Simulation summary

- trigonal MoTlKCl6 (space group P-31c): HSE06 computed minimum direct band gap 1.59 eV